DFT results

HSE06 with spin–orbit coupling run on InSbSe4 (space group P2/m) finished: undoped carriers of each sign (300 K) = 2.3e+18 per cm³, undoped carriers of each sign (600 K) = 1.9e+19 per cm³, undoped carriers of each sign (900 K) = 5.6e+19 per cm³
HSE06 with spin–orbit coupling run on Ru2SbAs3 (space group Pm) finished: undoped carriers of each sign (300 K) = 5.7e+13 per cm³, undoped carriers of each sign (600 K) = 1.2e+17 per cm³, undoped carriers of each sign (900 K) = 2.2e+18 per cm³
r²SCAN with spin–orbit coupling run on HgCu2SiTe3S (space group Cm) (remark: The undoped crystal's own electrons and holes change the coefficient by 10 μV/K or more up to 10¹⁸ per cm³ at 300 K, up to 10¹⁹ at 600 K and up to 10²⁰ at 900 K, and the second set's often at heavier doping and lower temperature too. Those values, of which some even have their sign reversed, hang on the gap, and on giving electrons and holes the same relaxation time. r2SCAN usually makes a gap too narrow. HSE06 gives these bands a gap of 0.70 eV) finished: undoped carriers of each sign (300 K) = 1.3e+17 per cm³, undoped carriers of each sign (600 K) = 2.4e+18 per cm³, undoped carriers of each sign (900 K) = 9.7e+18 per cm³
DFT-HSE06 run on BiPr2N (space group P4/nmm) finished: undoped carriers of each sign (300 K) = 1e+20 per cm³, undoped carriers of each sign (600 K) = 1.3e+20 per cm³, undoped carriers of each sign (900 K) = 1.7e+20 per cm³
r²SCAN with spin–orbit coupling run on TbLiGe (space group P-62m) (remark: The undoped crystal's own electrons and holes change the coefficient by 10 μV/K or more up to 10²⁰ per cm³ at 300 K, up to 10²⁰ at 600 K and up to 10²¹ at 900 K, and the second set's often at heavier doping and lower temperature too. Those values, of which some even have their sign reversed, hang on the overlap, and on giving electrons and holes the same relaxation time. r2SCAN can close a real gap. In the DFT code and without spin-orbit coupling, HSE06 gives these bands no gap) finished: undoped carriers of each sign (300 K) = 3.2e+19 per cm³, undoped carriers of each sign (600 K) = 6.9e+19 per cm³, undoped carriers of each sign (900 K) = 1.3e+20 per cm³
HSE06 with spin–orbit coupling run on PtTiSi (space group Pnma) finished: undoped carriers of each sign (300 K) = 1.1e+20 per cm³, undoped carriers of each sign (600 K) = 2.2e+20 per cm³, undoped carriers of each sign (900 K) = 3.9e+20 per cm³
HSE06 with spin–orbit coupling run on MgSrBaP2 (space group Cmc2_1) finished: undoped carriers of each sign (900 K) = 1.3e+15 per cm³
HSE06 with spin–orbit coupling run on TaAg3Te4 (space group P-43m) finished: undoped carriers of each sign (900 K) = 3.8e+15 per cm³
HSE06 with spin–orbit coupling run on Ir5Ta4Sb5 (space group I-4) finished: undoped carriers of each sign (900 K) = 2.1e+16 per cm³
HSE06 with spin–orbit coupling run on SnAg2BaSe2S2 (space group C2) finished: undoped carriers of each sign (600 K) = 3.7e+14 per cm³, undoped carriers of each sign (900 K) = 2.6e+16 per cm³
r²SCAN with spin–orbit coupling run on AgCuGa2O4 (space group P-6m2) (remark: The undoped crystal's own electrons and holes change the coefficient by 10 μV/K or more up to 10¹⁹ per cm³ at 600 K and up to 10²⁰ at 900 K, and the second set's often at heavier doping and lower temperature too. Those values, of which some even have their sign reversed, hang on the gap, and on giving electrons and holes the same relaxation time. r2SCAN usually makes a gap too narrow. HSE06 gives these bands a gap of 1.64 eV) finished: undoped carriers of each sign (600 K) = 6.4e+17 per cm³, undoped carriers of each sign (900 K) = 7.2e+18 per cm³
r²SCAN with spin–orbit coupling run on Sc2Mo3Si4 (space group Pnma) (remark: The undoped crystal's own electrons and holes change the coefficient by 10 μV/K or more up to 10²¹ per cm³ at 300 K, up to 10²¹ at 600 K and up to 10²¹ at 900 K, and the second set's often at heavier doping and lower temperature too. Those values, of which some even have their sign reversed, hang on the overlap, and on giving electrons and holes the same relaxation time. HSE06 gives these bands no gap) finished: undoped carriers of each sign (300 K) = 2.7e+20 per cm³, undoped carriers of each sign (600 K) = 6.1e+20 per cm³, undoped carriers of each sign (900 K) = 1e+21 per cm³
r²SCAN with spin–orbit coupling run on chalcopyrite SnMgP2 finished: undoped carriers of each sign (900 K) = 1.2e+15 per cm³
HSE06 with spin–orbit coupling run on SnTeSe4 (space group C2/m) finished: undoped carriers of each sign (300 K) = 1.7e+15 per cm³, undoped carriers of each sign (600 K) = 5.8e+17 per cm³, undoped carriers of each sign (900 K) = 5.8e+18 per cm³
HSE06 with spin–orbit coupling run on SrLi4P2 (space group R-3m) finished: undoped carriers of each sign (900 K) = 4.8e+15 per cm³
r²SCAN with spin–orbit coupling run on ZnAgLaAs2 (space group P3m1) (remark: The undoped crystal's own electrons and holes change the coefficient by 10 μV/K or more up to 10¹⁸ per cm³ at 600 K and up to 10¹⁹ at 900 K, and the second set's often at heavier doping and lower temperature too. Those values hang on the gap, and on giving electrons and holes the same relaxation time. r2SCAN usually makes a gap too narrow. HSE06 gives these bands a gap of 0.71 eV) finished: undoped carriers of each sign (300 K) = 2.6e+14 per cm³, undoped carriers of each sign (600 K) = 1.8e+17 per cm³, undoped carriers of each sign (900 K) = 2.8e+18 per cm³
r²SCAN with spin–orbit coupling run on WInBiO6 (space group P-31c) finished: undoped carriers of each sign (900 K) = 4.3e+15 per cm³
r²SCAN with spin–orbit coupling run on Sc4Se5S (space group C2/m) (remark: The undoped crystal's own electrons and holes change the coefficient by 10 μV/K or more up to 10²⁰ per cm³ at 300 K, up to 10²⁰ at 600 K and up to 10²¹ at 900 K, and the second set's often at heavier doping and lower temperature too. Those values, of which some even have their sign reversed, hang on the overlap, and on giving electrons and holes the same relaxation time. r2SCAN can close a real gap. HSE06 gives these bands a gap of 0.40 eV) finished: undoped carriers of each sign (300 K) = 4.1e+19 per cm³, undoped carriers of each sign (600 K) = 7.9e+19 per cm³, undoped carriers of each sign (900 K) = 1.3e+20 per cm³
r²SCAN with spin–orbit coupling run on zinc-blende InSb (space group F-43m) (remark: The undoped crystal's own electrons and holes change the coefficient by 10 μV/K or more up to 10¹⁹ per cm³ at 300 K, up to 10¹⁹ at 600 K and up to 10¹⁹ at 900 K, and the second set's often at heavier doping and lower temperature too. Those values, of which some even have their sign reversed, hang on the gap, and on giving electrons and holes the same relaxation time. r2SCAN can close a real gap. HSE06 gives these bands a gap of 0.12 eV) finished: undoped carriers of each sign (300 K) = 3.4e+17 per cm³, undoped carriers of each sign (600 K) = 1.4e+18 per cm³, undoped carriers of each sign (900 K) = 3.9e+18 per cm³
HSE06 with spin–orbit coupling run on YAgSe2 (space group P-421m) finished: undoped carriers of each sign (900 K) = 3.7e+14 per cm³
r²SCAN with spin–orbit coupling run on PbSr2 (space group Pnma) (remark: The undoped crystal's own electrons and holes change the coefficient by 10 μV/K or more up to 10¹⁹ per cm³ at 600 K and up to 10²⁰ at 900 K, and the second set's often at heavier doping and lower temperature too. Those values, of which some even have their sign reversed, hang on the gap, and on giving electrons and holes the same relaxation time. r2SCAN usually makes a gap too narrow. HSE06 gives these bands a gap of 0.12 eV) finished: undoped carriers of each sign (300 K) = 1.4e+16 per cm³, undoped carriers of each sign (600 K) = 1.2e+18 per cm³, undoped carriers of each sign (900 K) = 1e+19 per cm³
r²SCAN with spin–orbit coupling run on MoTe2 (space group P-6m2) (remark: The undoped crystal's own electrons and holes change the coefficient by 10 μV/K or more up to 10¹⁹ per cm³ at 900 K, and the second set's often at heavier doping and lower temperature too. Those values hang on the gap, and on giving electrons and holes the same relaxation time. r2SCAN usually makes a gap too narrow. HSE06 gives these bands a gap of 1.25 eV) finished: undoped carriers of each sign (600 K) = 1.5e+16 per cm³, undoped carriers of each sign (900 K) = 8.2e+17 per cm³
HSE06 with spin–orbit coupling run on Rh2Th (space group P6_3/mmc) finished: undoped carriers of each sign (300 K) = 4.5e+20 per cm³, undoped carriers of each sign (600 K) = 5.1e+20 per cm³, undoped carriers of each sign (900 K) = 6e+20 per cm³
r²SCAN with spin–orbit coupling run on Ca2Sb2S5 (space group P2_1/c) finished: undoped carriers of each sign (900 K) = 3.5e+15 per cm³